{"formula": "a-In-Zn-O (cation ratio In:Zn = 1:1)", "case": "Zn atom (neighbours O at 2.01, 2.01 and 2.04 Å; H at 1.68 Å; nearest metal Zn at 2.79 Å; 1.68 Å from the defect) at an O vacancy holding one H (charge +1; as H on metal; the missing O was bonded to 2 In and 2 Zn; nearest metals Zn at 1.9 Å, In at 2.1 Å, Zn at 2.6 Å, In at 3.0 Å and In at 3.6 Å)", "xc": "r²SCAN", "remark": "not checked against measurements; a learned potential made the glass; without the cell's charged background, about 0.2 eV higher per unit of positive charge; with the core hole its sign may differ", "initial-state Zn 1s binding-energy shift (relative to its element's mean in the defect-free film) [eV]": 0.50, "initial-state Zn 1s binding-energy shift (relative to the same atom without the defect) [eV]": 0.48}
{"formula": "(101) face of α-cristobalite (SiO2) bearing 4.9 single silanols (≡Si–OH) per square nanometre", "case": "reaction Y-O-H* + SiMe3(NMe2) → Y-O-SiMe3* + HNMe2 (next cycle's ligand exchange; following O-H* + YCp3 → O-Y(C5H5)2* + CpH and then O-Y(C5H5)2* + H2O → O-Y(C5H5)(OH)* + CpH and then O-Y(C5H5)(OH)* + H2O → O-Y(OH)2* + CpH; the grafted Y is bonded to three O and one OH of the surface), calculated in a cell of 1.63 square nanometers", "xc": "HSE06-D3(BJ)//r2SCAN+rVV10 with a ωB97M-V cluster correction", "remark": "not checked against measurements; a surface group had already gained or lost an atom, unlike in the equation; the reference surface relaxed to a lower form; the starting fragment isn't quite the equation's", "adsorption energy before reaction (negative if bound) [eV]": -0.78, "reaction energy (from the separated reactants to the separated products) [eV]": -0.97, "reaction energy (from the separated reactants to the adsorbed products, before desorption) [eV]": -1.31, "desorption energy of the gaseous product [eV]": 0.35}
{"formula": "AlCpI2 adsorbed on Al/Cu-terminated θ-CuAl2(101)", "xc": "detailed balance with unit sticking on optB88-vdW//rev-vdW-DF2", "remark": "the same calculation in rev-vdW-DF2 missed its lab check on binding energies", "log10 of the desorption rate constant in s⁻¹ (200 °C)": -3.7, "log10 of the desorption rate constant in s⁻¹ (300 °C)": -0.1, "log10 of the desorption rate constant in s⁻¹ (400 °C)": 2.4}
{"formula": "MgF2 (magnesium fluoride)", "sg": "P42/mnm", "case": "rutile-type structure, uniaxial tension along [100], other stresses relaxed", "xc": "PBEsol", "remark": "the same calculation in r2SCAN missed its lab check", "ideal tensile strength (first peak of the true stress) [GPa]": 15.1}
{"formula": "bare Ru(0001)", "case": "C atom (in C14H18Ru; bonded to H and 2 C, and to Ru of the surface; C-C 1.44 Å, C-surface Ru 2.26 Å; one of 2 alike) of reacted Ru(EtCp)2 (rearranged), coverage 0.99 per nm²", "xc": "r2SCAN on r2SCAN+rVV10 geometries", "remark": "other products may be lower", "Bader charge of C (ground state) [e]": -0.14, "Bader charge of C (with the core hole, counting its charge) [e]": -1.22, "adsorbate's gain of Bader electrons with the core hole (which overstates the charge transfer)": 0.84, "range of the initial-state C 1s shifts over the like atoms (highest less lowest) [eV]": 0.22}
{"formula": "elementary step Ni(CO)4* + O* → Ni(CO)3* + CO2* on Ni(111)", "xc": "harmonic transition-state theory on rev-vdW-DF2", "remark": "this method missed its lab check on barriers; the barrier may be far too high, as the path may not begin at the reactant's lowest pose; the path's real top is probably higher; only an estimate, as no saddle converged", "log10 of the backward rate constant in s⁻¹ (300 °C, per site at unit coverages)": 3.1}
{"formula": "B1 magnesium oxide", "case": "boron-on-magnesium substitution neighboring the oxygen vacancy, charge +1, Cs symmetry, atom: the defect's B, with 2 O and 3 Mg as neighbours", "xc": "r²SCAN", "on-site force constant (stiffest axis, with all other atoms held) [eV/Å²]": 28.9, "on-site force constant (middle axis, with all other atoms held) [eV/Å²]": 23.3, "on-site force constant (softest axis, with all other atoms held) [eV/Å²]": 10.2}
{"formula": "an extra Sb atom in amorphous TaC", "case": "relaxed from the largest voids, mean over sites", "xc": "PBEsol on r2SCAN geometries", "remark": "the same calculation in r2SCAN missed its lab check; a learned potential made the glass; the glass settled further at some sites; some hops end in hardly any well; single hops understate the barrier to diffusion", "barrier of the easiest single hop [eV]": 2.33, "solution energy at the easiest hop's saddle (against bulk Sb) [eV]": 3.66}
{"formula": "a bilayer of HfSSe (Se-Hf-S from the bottom) on HfS2 in AbC AbC stacking", "case": "sites lettered from the bottom, anions in capitals, strained to a common lattice", "xc": "rev-vdW-DF2 with spin-orbit coupling", "remark": "not checked against measurements", "valence band maximum relative to the vacuum above (at Γ) [eV]": -5.718, "share of the valence band maximum on layer 1 from the bottom [%]": 0.00, "share of the valence band maximum on layer 2 from the bottom [%]": 100, "conduction band minimum relative to the vacuum above (at M) [eV]": -5.342, "share of the conduction band minimum on layer 1 from the bottom [%]": 89, "share of the conduction band minimum on layer 2 from the bottom [%]": 11}
{"formula": "fluorinated α-Al2O3(0001) (5.1 terminal + 5.1 bridging F nm⁻²)", "case": "recoil ejection of F from the surface, momentum imparted along the outward normal to F lying 2.33 Å below the uppermost atom and held to the surface by 3 F-Al bonds, 1.37 nm² surface cell at 0 K", "xc": "r2SCAN molecular dynamics", "remark": "not checked against measurements", "outward kinetic energy left to the F once it has escaped (estimated after a recoil of 14.99 eV) [eV]": 0.68}
{"formula": "the reaction AlCpI2* → AlI2* + (Cp)* on Al-terminated D023-ZrAl3(110)", "xc": "optB88-vdW//rev-vdW-DF2", "remark": "this method puts whole depositions too far uphill", "reaction energy (each species adsorbed separately) [eV]": -0.10}
{"formula": "beta-gallium(III) oxide", "case": "gold-on-gallium substitution, charge -1, spin 1/2, on the Ga site with 6 O at a mean 2.00 Å, about C1 symmetry, nucleus: O with 2 Ga at 1.80 Å and 1 Au at 2.09 Å, 2.09 Å from the atom with the most spin", "xc": "PBEsol on HSE06 geometries", "isotropic ¹⁷O hyperfine coupling a [MHz]": -77.5, "axial ¹⁷O hyperfine coupling b (A∥ = a + 2b) [MHz]": -12.8, "quadrupole coupling eQVzz/h of ¹⁷O [MHz]": 7.51, "net spin on the atom (in its Voronoi cell) [electrons]": 0.086}
{"formula": "a-Ga-Zn-O (cation ratio Ga:Zn = 5:1)", "case": "O atom (bonded to 3 Ga at 1.87 to 1.94 Å), no defects, quench #7", "xc": "r²SCAN", "remark": "such values missed their lab check; a learned potential made the glass", "quadrupole coupling C_Q of ¹⁷O [MHz]": 4.89, "field-gradient asymmetry η": 0.43}
{"formula": "amorphous Ga-Zn oxide (Ga:Zn = 1:2)", "case": "O atom (neighbours Zn at 1.81 Å (which has 3 O), Ga at 1.86 Å (4 O), Zn at 1.99 Å (4 O); 2.44 Å from the defect) at an O vacancy (charge +2; the missing O was bonded to 1 Ga and 3 Zn; nearest metals Ga at 2.1 Å, Zn at 2.4 Å, Zn at 2.4 Å, Zn at 2.6 Å and Zn at 3.3 Å)", "xc": "HSE06 on r2SCAN geometries", "remark": "such values missed their lab check; a learned potential made the glass; includes a lasting rearrangement of the glass", "quadrupole coupling C_Q of ¹⁷O [MHz]": 4.92, "field-gradient asymmetry η": 0.48}
{"formula": "TiC(001)/P4mm-PbZr0.5Ti0.5O3(001)/TiC(001) capacitor under short-circuit boundary conditions", "case": "17 cation planes thick, ending in PbO, ordered alloy, rock-salt TiC strained to fit the film, abrupt single-domain model", "xc": "r2SCAN+rVV10", "remark": "not checked against measurements", "lower principal strain of the electrode to fit the film (positive if tensile) [%]": -7.7, "higher principal strain of the electrode to fit the film (positive if tensile) [%]": -7.7}
{"formula": "amorphous SiOCN (hydrogen content 11 at.%, cell composition Si40O40N18C10H14)", "case": "reaction Si-O + CH3OH → Si-OCH3 + H-O of one molecule with one Si-O bond, at one 1.68 Å bond picked for a low product, with the attacked Si bonded to 2 O, 1 N and 1 C, and the leaving O to 2 Si at an angle of 153° to the bond", "xc": "r2SCAN+rVV10", "remark": "the glass is a bond-switching model", "zero-point correction to the energy of the molecule beside the bond before it reacts (relative to the free gas and the empty glass) [eV]": 0.04, "zero-point correction to the transition-state energy (relative to the free gas and the empty glass) [eV]": 0.00, "zero-point correction to the reaction energy (from the free gas and the empty glass) [eV]": 0.08}
{"formula": "pristine (110) surface of rutile SnO2", "case": "ordered monolayer of the carboxylic acid C3H6O2 (R-COOH → RCOO* + H*, R = ethyl, H* on a surface anion), packing density 3.11 molecules/nm², 2 per supercell", "xc": "rev-vdW-DF2", "remark": "sensitive to the slab's thickness", "mean number of bonds to the surface [per molecule]": 1.5, "mean bond length from the molecule's O to the surface's Sn [Å]": 2.16}
{"formula": "In-Ga-Zn oxide (amorphous, 1:3:6 metal atomic ratio)", "case": "Zn atom (neighbours O at 1.95, 1.98 and 2.08 Å; H at 1.76 Å; nearest metal Zn at 2.82 Å; 1.76 Å from the defect) at an O vacancy holding one H (charge 0; as H on metal; the missing O was bonded to 1 Ga and 3 Zn; nearest metals Zn at 1.8 Å, Zn at 2.0 Å, Ga at 2.2 Å, Zn at 2.5 Å and Zn at 3.2 Å)", "xc": "HSE06 on r2SCAN geometries", "remark": "a learned potential made the glass; this form is never the stable one in HSE06", "net s spin on the atom (in its PAW sphere) [electrons]": 0.005, "net p spin on the atom (in its PAW sphere) [electrons]": 0.007, "net d spin on the atom (in its PAW sphere) [electrons]": 0.002}
{"formula": "4H-silicon carbide", "case": "lanthanum-on-silicon substitution, orientation-averaged, quasicubic silicon position in the 4H lattice, uncharged, 1 unpaired e⁻, defect conc. 1 x 10^20 cm^-3", "xc": "HSE06 (partly with r2SCAN force constants) + T-matrix and Boltzmann transport", "remark": "the same calculation in r2SCAN missed its lab check; leaves out scattering by the defect's spin or reorientation; from a small supercell, whose images affect the defect strongly; the force constants are rough", "lattice thermal conductivity at 300 K (with only the defect's mass change) [W/(m K)]": 166, "lattice thermal conductivity at 300 K (with only the defect's force-constant change) [W/(m K)]": 157}
{"formula": "reaction Ir(EtCp)(chd)* + O* → Ir(EtCp)* + cyclo[CH(O)CHCH2CH2CHCH]* on Ir(100)", "case": "chd: 1,3-cyclohexadiene", "xc": "harmonic transition-state theory on r2SCAN+rVV10//rev-vdW-DF2", "remark": "the same calculation in rev-vdW-DF2 missed its lab check on barriers; an adsorbed state has a lower form, perhaps behind a barrier; the path may rise further; only an estimate, as no saddle converged", "log10 of the forward rate constant in s⁻¹ (200 °C, per site at unit coverages)": -1.3, "log10 of the forward rate constant in s⁻¹ (300 °C, per site at unit coverages)": 1.0, "log10 of the forward rate constant in s⁻¹ (400 °C, per site at unit coverages)": 2.7}
{"formula": "wurtzite AlN with Ti on 8.33% of the cation sites and C on 8.33% of the anion sites", "case": "stress-free, one quasi-random Al44Ti4C4N44 cell, uniform polarization reversal through the layered hexagonal structure", "xc": "r2SCAN+rVV10", "remark": "not checked against measurements", "switching barrier [meV per formula unit]": 173.3, "energy of the reversed state relative to the start, with the dopants left in place [meV per formula unit]": 7.8, "spontaneous polarization (half the charge switched along c) [μC/cm²]": 131.9}
{"formula": "interstitial O near the interfaces of SiO2 on 4H-SiC(0001) and (000-1)", "case": "7.2 Å into the 4H-SiC from interface 1, the Si face, (0001), of 4H-SiC against SiO2, bonded to 1 C + 2 Si at charge +2, bonded to 4 Si at charge -2, Fermi level at the VBM of 4H-SiC, against O2 molecules", "xc": "r²SCAN", "remark": "one site in one model; not checked against measurements", "formation energy (charge +2) [eV]": 1.54, "formation energy (charge 0) [eV]": 0.95, "formation energy (charge -1) [eV]": 4.47, "formation energy (charge -2) [eV]": 5.09}
{"formula": "gas-phase abstraction Pt(CH3)3Cp + O → Pt(CH2)(CH3)2Cp + OH", "xc": "PW6B95-D3(BJ)//ωB97X-D3(BJ)", "remark": "the same calculation in ωB97M-V missed its lab check on transition metals' reaction enthalpies", "reaction enthalpy at 298 K [kJ/mol]": -12.1}
{"formula": "cubic gallium phosphide", "case": "nitrogen-on-phosphorus substitution neighboring an oxygen-on-phosphorus substitution, charge -1, C1 symmetry, local vibrational mode: the highest of 5", "xc": "HSE06 at r2SCAN's lattice", "remark": "the cell may be too small", "harmonic wavenumber (64-site cell, one k-point) [cm-1]": 542}